Simulation summary

HCOOH* on Cu(111) by rev-vdW-DF2 => smallest bond length between O of the adsorbate and Cu of the surface 2.16 angstrom, max. O-C bond length (adsorbate) 1.32 angstrom, d_C–H of the adsorbed species 1.10 angstrom, d_O–H of the adsorbed species 1.01 angstrom